Calculated properties

formula & symmetry & functional & result \\
\hline
Cs2Mg(SO4)2·6H2O & P21/c & r2SCAN & 2p orbital population per O atom (occupied states) 5.0; DOS-weighted average of E − E$_{VBM}$ over occupied O 2p states -2.98 eV \\
RbPN2 & C2/c & r2SCAN & 4p orbital population per Rb atom (occupied states) 6.0; DOS-weighted average of E − E$_{VBM}$ over occupied Rb 4p states -10.75 eV; 3p orbital population per P atom (occupied states) 1.3; DOS-weighted average of E − E$_{VBM}$ over occupied P 3p states -5.95 eV; 2p orbital population per N atom (occupied states) 4.3; DOS-weighted average of E − E$_{VBM}$ over occupied N 2p states -3.33 eV \\
MgFe2F6 & Pnnm & r2SCAN+U & 3d orbital population per Fe atom (occupied states) 6.1; DOS-weighted average of E − E$_{VBM}$ over occupied Fe 3d states -3.31 eV; 2p orbital population per F atom (occupied states) 5.8; DOS-weighted average of E − E$_{VBM}$ over occupied F 2p states -5.32 eV \\
CrNi$_2$Ru & Pmmn, No. 59 & r2SCAN & 3d orbital population per Cr atom (occupied states) 5.0; centroid of the occupied Cr 3d PDOS (E$_F$ = 0) -2.50 eV; 3d orbital population per Ni atom (occupied states) 8.8; centroid of the occupied Ni 3d PDOS (E$_F$ = 0) -2.19 eV; 4d orbital population per Ru atom (occupied states) 7.3; centroid of the occupied Ru 4d PDOS (E$_F$ = 0) -3.34 eV \\
NaLa(NH$_2$)$_4$ & Cc, No. 9 & r2SCAN & 1s orbital population per H atom (occupied states) 0.4; DOS-weighted average of E − E$_{VBM}$ over occupied H 1s states -5.68 eV \\
YPd$_5$Ga$_2$ & I4/mmm, No. 139 & r2SCAN & 4d orbital population per Y atom (occupied states) 1.9; centroid of the occupied Y 4d PDOS (E$_F$ = 0) -2.86 eV; 4d orbital population per Pd atom (occupied states) 9.3; centroid of the occupied Pd 4d PDOS (E$_F$ = 0) -3.28 eV; 4s orbital population per Ga atom (occupied states) 1.0; centroid of the occupied Ga 4s PDOS (E$_F$ = 0) -7.52 eV \\
YMnAl & Imma, No. 74 & r2SCAN & 4d orbital population per Y atom (occupied states) 2.2; centroid of the occupied Y 4d PDOS (E$_F$ = 0) -1.63 eV; 3d orbital population per Mn atom (occupied states) 5.5; centroid of the occupied Mn 3d PDOS (E$_F$ = 0) -3.07 eV; 3p orbital population per Al atom (occupied states) 2.6; centroid of the occupied Al 3p PDOS (E$_F$ = 0) -2.40 eV \\
BaHo$_2$PdO$_5$ & P4/mbm, No. 127 & r2SCAN & 5p orbital population per Ba atom (occupied states) 5.9; DOS-weighted average of E − E$_{VBM}$ over occupied Ba 5p states -11.45 eV; 5d orbital population per Ho atom (occupied states) 1.3; DOS-weighted average of E − E$_{VBM}$ over occupied Ho 5d states -3.11 eV; 4d orbital population per Pd atom (occupied states) 8.6; DOS-weighted average of E − E$_{VBM}$ over occupied Pd 4d states -2.50 eV \\
Sr$_3$Fe$_2$O$_4$Cl$_2$ & I4/mmm, No. 139 & r2SCAN+U & 3d orbital population per Fe atom (occupied states) 6.1; DOS-weighted average of E − E$_{VBM}$ over occupied Fe 3d states -3.75 eV; 2p orbital population per O atom (occupied states) 5.3; DOS-weighted average of E − E$_{VBM}$ over occupied O 2p states -2.92 eV; 3p orbital population per Cl atom (occupied states) 5.7; DOS-weighted average of E − E$_{VBM}$ over occupied Cl 3p states -3.82 eV \\
La$_5$Sn$_3$O & P6$_3$/mcm, No. 193 & r2SCAN & 5p orbital population per Sn atom (occupied states) 2.9; centroid of the occupied Sn 5p PDOS (E$_F$ = 0) -1.58 eV; 2p orbital population per O atom (occupied states) 4.8; centroid of the occupied O 2p PDOS (E$_F$ = 0) -4.74 eV \\
Nb$_2$RuPtSn$_2$ & I$\bar{4}$2d, No. 122 & r2SCAN & 5s orbital population per Sn atom (occupied states) 1.3; DOS-weighted average of E − E$_{VBM}$ over occupied Sn 5s states -7.69 eV; 5p orbital population per Sn atom (occupied states) 2.9; DOS-weighted average of E − E$_{VBM}$ over occupied Sn 5p states -2.72 eV \\
C$_2$H$_{12}$CuN$_8$O$_8$ & C2/c, No. 15 & r2SCAN+rVV10 & 2p orbital population per N atom (occupied states) 3.1; DOS-weighted average of E − E$_{VBM}$ over occupied N 2p states -6.93 eV; 1s orbital population per H atom (occupied states) 0.4; DOS-weighted average of E − E$_{VBM}$ over occupied H 1s states -7.42 eV \\